## platinum dialuminide (Fm-3m), interstitial phosphorus (Pᵢ) diffusion, resting configuration: P substitutes for Pt and expels it, in 1 bar PH₃ + 1 bar H₂, ideal dilute solution without compound formation
RPBE + harmonic transition-state theory on rescaled r2SCAN geometries and vibrations results
remark: not checked against measurements; the lowest interstitial has a host atom off its site, which may take a high barrier to reach; in the undisturbed crystal it would dissolve less, bind to vacancies much more strongly and perhaps move faster; reaching this path from the most stable site may cost more
log10 P (permeability in atoms/m/s, T = 100 °C): -5.3

## Li at an Zr site in a-ZrB₂, site-averaged
r2SCAN meta-GGA results
remark: not checked against measurements; a learned potential made the glass
site-substitution energy against elemental bulk Li and Zr: 1.70 eV

## amorphous indium gallium oxide with an atomic In:Ga ratio of 1:5, O atom (bonded to 3 Ga at 1.83 to 1.99 Å), sample 7, generated by quenching, no defect introduced
r2SCAN meta-GGA results
remark: such values missed their lab check; a learned potential made the glass; the sign means little, as η is near 1
NQCC C_Q for ¹⁷O: -4.90 MHz
asymmetry parameter η of the electric field gradient tensor: 0.91

## formation of SiHF₃ and Si(OH)₄ from H₂O and Si(OH)₃(SiF₃) in aqueous solution, 1 M undissociated species in pure water, implicit solvent only
ωB97M-V/C-PCM//B3LYP-D4 results
remark: checked against only a few measurements
reaction free energy at 25 °C: -141.8 kJ/mol